Q: What does PBE+U give for the (001) surface of Fe2TeO6 (P42/mnm) (13.4 Å film) (remark: not the ground state; doubtful: it includes the strain energy of another functional's geometry)?
A: The surface energy is 1.40 J/m².

Task: estimate the PBEsol result for the (11-20) surface of ZrRuN2 (R-3m) (6.6 Å film) (remark: doubtful: it includes the strain energy of another functional's geometry).
Answer: surface energy 2.94 J/m²

Q: What does PET-OMAD-S (machine-learned potential) give for a (100) slab of orthorhombic strontium calcium silicide (SrCaSi) (Pnma, #62) (8.1 Å thick layer)?
A: The surface energy is 0.60 J/m².

Q: What does PET-OMat-S (machine-learned potential) give for a (100) slab of monoclinic lithium silver selenide (LiAgSe) (P21, #4) (12.3 Å thick layer)?
A: The surface energy is 0.23 J/m².

Task: estimate the r2SCAN result for a (100) slab of monoclinic hafnium zirconium titanium nitride (HfZr2Ti3N6) (C2/m, #12) (4.7 Å thick layer).
Answer: surface energy 2.82 J/m²

Task: estimate the PBE result for the (0001) surface of NbMo2 (P-3m1) (5.6 Å film).
Answer: surface energy 3.08 J/m²

As measured, SiO2 (phase not stated) has a mean surface energy of 0.307 J/m² (silica).
Q: What does SevenNet-0 (machine-learned potential) give for a (110) slab of stishovite (silica) (9.0 Å thick layer)?
A: The surface energy is 1.25 J/m².

Q: What does revTPSS give for the (0001) surface of akimotoite (MgSiO3) (R-3) (4.6 Å film) (remark: doubtful: it includes the strain energy of another functional's geometry)?
A: The surface energy is 1.19 J/m².

Q: What does LDA give for a (001) slab of rock-salt rubidium chloride (Fm-3m, #225) (16.4 Å thick layer) (remark: doubtful: it includes the strain energy of another functional's geometry)?
A: The surface energy is 0.17 J/m².

Q: What does PBEsol give for a (001) slab of rock-salt hafnium nitride (Fm-3m, #225) (11.3 Å thick layer) (remark: doubtful: it includes the strain energy of another functional's geometry)?
A: The surface energy is 1.71 J/m².

Q: What does PET-OMAD-S (machine-learned potential) give for the (110) surface of Sc2ZnPb (P4/mmm) (7.4 Å film)?
A: The surface energy is 0.93 J/m².

Task: estimate the PBE result for a (11-20) slab of trigonal chromium platinum telluride (CrPtTe2) (P-3m1, #164) (8.4 Å thick layer) (remark: doubtful: it includes the strain energy of another functional's geometry).
Answer: surface energy 0.34 J/m²

Q: What does PBEsol give for a (11-20) slab of hexagonal Ru-Pt compound RuPt (P-6m2, #187) (8.2 Å thick layer)?
A: The surface energy is 2.74 J/m².

Q: What does PET-OMat-S (machine-learned potential) give for the (11-20) surface of AuCuSn2 (P-3m1) (8.5 Å film)?
A: The surface energy is 0.68 J/m².

Q: What does EAM (force field) give for a (110) slab of cubic Ti-W-Mo-Ni compound TiWMoNi (F-43m, #216) (6.6 Å thick layer)?
A: The surface energy is 1.92 J/m².

As measured, KCl (Fm-3m) has a mean surface energy of 0.11 J/m² (298 K).
Q: What does PET-OMat-S+D3(BJ) (machine-learned potential) give for a (110) slab of potassium chloride (13.3 Å thick layer)?
A: The surface energy is 0.37 J/m².